First-principles data

Sr2Pt4SbAs3 (P-4m2, No. 115) / r2SCAN / reflectance at 450 nm: 35 % / reflectance at 550 nm: 46 % / reflectance at 633 nm: 49 % / reflectance at 650 nm: 51 %
Y2CuGe4 (Amm2) / r2SCAN / reflectance at 450 nm: 52 % / reflectance at 550 nm: 56 % / reflectance at 633 nm: 57 % / reflectance at 650 nm: 57 %
La3MgCu3 (Cmcm, No. 63) / r2SCAN / reflectance at 450 nm: 53 % / reflectance at 550 nm: 63 % / reflectance at 633 nm: 68 % / reflectance at 650 nm: 68 %
CaMnCoP2 (I-4m2, No. 119) / r2SCAN / reflectance at 450 nm: 37 % / reflectance at 550 nm: 44 % / reflectance at 633 nm: 47 % / reflectance at 650 nm: 47 %
LaCu2InSi (P4/nmm) / r2SCAN / reflectance at 450 nm: 47 % / reflectance at 550 nm: 49 % / reflectance at 633 nm: 48 % / reflectance at 650 nm: 48 %
SrNi2Sb2 (I4/mmm, No. 139) / r2SCAN / reflectance at 450 nm: 35 % / reflectance at 550 nm: 48 % / reflectance at 633 nm: 54 % / reflectance at 650 nm: 54 %
Ca2ZnGa (Fm-3m) / r2SCAN / reflectance at 450 nm: 61 % / reflectance at 550 nm: 52 % / reflectance at 633 nm: 59 % / reflectance at 650 nm: 59 %
La4NS3 (I4/mmm, No. 139) / r2SCAN / reflectance at 450 nm: 18 % / reflectance at 550 nm: 8 % / reflectance at 633 nm: 27 % / reflectance at 650 nm: 37 %